Simulation summary

C₇H₁₂O₁₀SZn (Cc) was studied in r2SCAN+rVV10, where its hole mass (along c) equals 14 m_e.
K₂Zn(SeO₃)₂ (R3̄m) was studied in r2SCAN, where its hole mass (in the ab plane) equals 4.7 m_e.
C12H13NO8 (P-1) was studied in r2SCAN+rVV10, where its hole mass (at 6° from b) equals 41 m_e.
KC₃O₄N₅ (P2₁/c) was studied in r2SCAN, where its hole mass (along a) equals 15 m_e.
Rb₅PTe (P4/mmm) was studied in r2SCAN+rVV10, where its hole mass (in the ab plane) equals 0.83 m_e and its hole mass (along c) equals 1.9 m_e.
Ag₃Br₅ (P1̄) was studied in r2SCAN+rVV10, where its hole mass (at 17° from [11−1]) equals 0.64 m_e, its hole mass (at 14° from b) equals 2.2 m_e and its hole mass (at 26° from a) equals 3.0 m_e.
K₃AlSe₃ (P2₁/c) was studied in r2SCAN+rVV10, where its hole mass (at 17° from c) equals 2.2 m_e, its hole mass (along b) equals 2.9 m_e and its hole mass (at 17° from the normal to the bc plane) equals 9.9 m_e.
Within r2SCAN+rVV10, CH4N6 (P21/c) is found to have a hole mass (along b) of 8.3 m_e and a hole mass (along a) of 11 m_e.
Within r2SCAN, GeO₂ (Pbcn) is found to have a hole mass (along b) of 1.1 m_e, a hole mass (along a) of 7.7 m_e and a hole mass (along c) of 9.9 m_e.
C₂₄H₄₂As₂Br₂Pd (P1̄) was studied in r2SCAN+rVV10, where its hole mass (at 18° from b) equals 6.3 m_e and its hole mass (at 18° from the normal to the ab plane) equals 12 m_e.
BaCrF₄ (I4/mcm) was studied in r2SCAN+U, where its hole mass (in the ab plane) equals 15 m_e.
Rb₄AuI₂Br (P2/m) was studied in r2SCAN+rVV10, where its hole mass (along b) equals 2.6 m_e, its hole mass (at 2° from c) equals 7.8 m_e and its hole mass (at 2° from the normal to the bc plane) equals 30 m_e.
orthorhombic CsCaI₃ (Pnma) was studied in r2SCAN+rVV10, where its hole mass (along b) equals 1.7 m_e, its hole mass (along c) equals 2.9 m_e and its hole mass (along a) equals 3.3 m_e.
BaFeN₃ (Cmcm) was studied in r2SCAN, where its hole mass (along a) equals 1.9 m_e, its hole mass (along c) equals 2.1 m_e and its hole mass (along b) equals 23 m_e.
Within r2SCAN+rVV10, RbTlSnS3 (Cmcm) is found to have a hole mass (along c) of 0.90 m_e, a hole mass (along a) of 0.91 m_e and a hole mass (along b) of 19 m_e.
Sr₂YFeO₅ (Cmc2₁) was studied in r2SCAN+U, where its hole mass (along c) equals 1.6 m_e, its hole mass (along a) equals 3.6 m_e and its hole mass (along b) equals 42 m_e.